DFT results

| crystal | space group | theory | cell volume per atom [Å3/atom] |
|---|---|---|---|
| Ta2SiC | Immm | PBEsol | 14 |